First-principles data

amorphous InGaZnO4 (a-InGaZnO4), Zn atom (bonded to 4 O; 2.61 Å from the defect) at interstitial H (charge -1; as a hydroxyl; nearest metals Zn at 2.4 Å, Zn at 2.5 Å, Zn at 2.6 Å, In at 2.6 Å and Ga at 2.8 Å) by HSE06 on r²SCAN geometries (remark: such values missed their lab check; a learned potential made the glass; it may ionize in a larger cell; metals trap two of the electrons, and in HSE06 such forms are almost never as stable as charge +1) → nuclear quadrupole coupling constant C_Q of ⁶⁷Zn 22.4 MHz